Calculated properties

With GGA-PBE, we obtain for In4As3P [No. 215] (+1.6% (001) biaxial strain) an energy relative to the unstrained structure of 2.883 meV atom⁻¹ and a half-trace of the in-plane stress tensor (compression negative) of 1.045 GPa. Calculations on BaSrTi2O6 [No. 44] ([100] axis strained uniaxially by -1.2%) with PET-MAD-S 1.6 (machine-learned potential) yield an energy relative to the unstrained structure of 1.366 meV atom⁻¹ and a uniaxial stress (tension positive) of -2.957 GPa. With GGA-PBE, we obtain for AgInSeTe [No. 24] (-1.6% (001) biaxial strain) an energy relative to the unstrained structure of 1.915 meV atom⁻¹ and a half-trace of the in-plane stress tensor (compression negative) of -0.601 GPa. With EAM (force field), we obtain for FeCo5 [No. 10] (+3.6% [010]/[001] shear strain) an energy relative to the unstrained structure of 1.955 meV atom⁻¹ and a tangential stress of 1.679 GPa. Calculations on MnZnSb2O7 [No. 5] ([010] axis strained uniaxially by +0.8%) with SevenNet-0 (machine-learned potential) yield an energy relative to the unstrained structure of 0.102 meV atom⁻¹ and a uniaxial stress (tension positive) of 0.280 GPa. Calculations on cubic GaN (+1% (001) biaxial strain) with optB88-vdW yield an energy relative to the unstrained structure of 1.517 meV atom⁻¹ and a half-trace of the in-plane stress tensor (compression negative) of 2.049 GPa. With PET-OMat-S (machine-learned potential), we obtain for TiCr2Ge6 [No. 21] ((001) plane strained biaxially by -4.5%, remaining dimensions unchanged) an energy relative to the unstrained structure of 59.67 meV atom⁻¹ and a half-trace of the in-plane stress tensor (compression negative) of -16.45 GPa. With PET-MAD-S 1.6 (machine-learned potential), we obtain for Si5C3 [No. 6] ([100] axis strained by +2%, remaining dimensions unchanged) an energy relative to the unstrained structure of 4.830 meV atom⁻¹ and a uniaxial stress (tension positive) of 6.189 GPa.